Crystal; Space group; Method; Result
Ru-Be compound RuBe12; I4/mmm, #139; PBE; heat of formation -0.14 eV/atom
NiAs-type TiSe; P63/mmc; r2SCAN, for the best-conducting or the mean polarisation; Epl of the lowest plasmon mode (best-conducting or average polarization) 20.43 eV